First-principles data

Compound	Symmetry	Case	expt.	Method	Remark	Conduction band minimum below the vacuum level [eV]
GeO2	No. 96	(1 0 0) facet, 5.0 Å thick film	-	GGA-PBEsol	-	5.0
β-Si3N4	No. 176	(0001) facet, 4.4 Å thick film	Si3N4 (amorphous): electron affinity 2 eV	SCAN	-	4.5
InGaS2	R3m	sheet, 2 layers	-	PBE+D3(BJ)	doubtful	4.8
rutile HfO2	-	(1 0 0) facet, 9.7 Å thick film	HfO2 (phase not stated): electron affinity 2.5 eV	GGA-PBEsol	-	3.7
ZnMgO2	No. 26	(0 1 0) facet, 5.6 Å thick film	-	r2SCAN+rVV10	-	2.9
wolframite-type TaScO4	-	(0 0 1) facet, 10.3 Å thick film	-	DFT-LDA	-	3.9
TiGeO4	Cmmm	(010) surface, 9.6 Å film	-	LDA+U	-	6.6
wurtzite AlN	No. 186	(11-20) facet, 9.4 Å thick film	AlN (wurtzite, P63mc): electron affinity 1.9 eV (298 K)	GGA-PBE	-	2.9